r²SCAN on HSE06 geometries gives interstitial Ag in wurtzite GaN [P63mc] (charge +2, spin 1/2, about Cs symmetry, nucleus: Ga with 4 N at 1.90 to 2.01 Å and 1 Ag at 2.57 Å, 2.01 Å from the atom with the most spin, mean of 2 alike) (remark: the isotropic part lacks core polarization; in a test radical the isotropic part was over 25% off the all-electron value) an A_iso(⁶⁹Ga) of -71.7 MHz and an axial hyperfine coupling constant b of ⁶⁹Ga (with A∥ = a + 2b) of -1.74 MHz. r²SCAN on HSE06 geometries gives the nitrogen–iron complex (N_{O}–Fe_{Ga}) in monoclinic Ga₂O₃ (charge +1, spin 5/2, on the Ga site with 6 O at a mean 2.00 Å and the O site with 3 Ga at a mean 1.87 Å, about Cs symmetry, nucleus: Ga with 3 O at 1.83 to 1.86 Å and 1 N at 1.96 Å, 3.39 Å from the atom with the most spin, mean of 2 alike) (remark: the isotropic part lacks core polarization; in a test radical the isotropic part was over 25% off the all-electron value) an A_iso(⁶⁹Ga) of 3.99 MHz and an axial hyperfine coupling constant b of ⁶⁹Ga (with A∥ = a + 2b) of 0.60 MHz.